DFT (PBEsol) predicts that BeHg2ZnS4 (P3m1) has a formation energy of -0.5 eV per atom.

r2SCAN meta-GGA gives RuCoPbO<sub>6</sub> (P312, trigonal) (at 8 GPa) a change in volume of -10.58 %.

HSE06 hybrid DFT predicts that PdNiCu4 (P4/mmm) has a theoretical band gap of 0.0 eV.

HSE06 hybrid DFT gives In<sub>2</sub>Ga<sub>2</sub>AsP<sub>3</sub> (Pm, monoclinic) a theoretical band gap of 1.5 eV.

HSE06 hybrid DFT predicts that RuRh2Zn (P4/mmm) has a theoretical band gap of 0.0 eV.

GW (G0W0 from PBEsol) gives InBN<sub>2</sub> (P-4m2, tetragonal) (at 1.5 GPa) a theoretical smallest direct gap of 1.601 eV.

vdW-DF3-opt2 predicts that Cs<sub>2</sub>TeCl<sub>4</sub>I<sub>2</sub> (I4/m, tetragonal) (remark: doubtful: it includes the strain energy of another functional's geometry) has a formation energy of -1.4 eV per atom.

HSE12s predicts that Sc<sub>2</sub>Pd<sub>2</sub>CuAu (Amm2, orthorhombic) (lattice parameters set to Sc<sub>2</sub>Pd<sub>2</sub>AgAu values) has a theoretical band gap of 0.0 eV.

HSE06+D3(BJ) predicts that Mg<sub>2</sub>AsPS<sub>6</sub> (R3, rhombohedral) has a bulk modulus of 35 GPa.

HSE06+D3 predicts that Cd<sub>2</sub>Al<sub>2</sub>Se<sub>5</sub> (P-3m1, trigonal) (lattice parameters set to Mg<sub>2</sub>Al<sub>2</sub>Se<sub>5</sub> values) has a mean distance to the nearest neighbour of 2.466 Å and a mean distance from the Cd site to its 6 nearest neighbours of 2.746 Å.

EAM (force field) gives Pd3Au (I4/mmm) an energy relative to the Pm-3m structure of 1.60 meV/atom.

HSE06 hybrid DFT gives HfSnSe<sub>2</sub>Te<sub>2</sub> (P-3m1, trigonal) (remark: doubtful: it includes the strain energy of another functional's geometry) a formation energy of -0.8 eV per atom.

DFT (PBEsol) predicts that ZrCoSi2 (R-3m) has an elastic constant C13 of 100.4 GPa, an elastic constant C33 of 253.9 GPa, an elastic constant C44 of 104.2 GPa, a Drude plasma energy (mean over directions) of 4.489 eV, a Drude plasma energy (in the basal plane) of 4.919 eV and a Drude plasma energy (along c) of 3.471 eV.

DFT (PBEsol) gives TaCuGe<sub>2</sub> (P4/nmm, tetragonal) a lowest optical phonon at the zone centre (negative if imaginary) of 73.67 cm⁻¹.

Stillinger-Weber (force field) gives Cd<sub>3</sub>Zn<sub>3</sub>SeTe<sub>5</sub> (P3m1, trigonal) a volume of 30 Å³ per atom.

BEEF-vdW gives InAlGe<sub>2</sub> (P4/mmm, tetragonal) a density of states within about 0.2 eV of the Fermi level of 0.414 states/eV per atom and a mean Fermi velocity of 9.792 10⁵ m/s.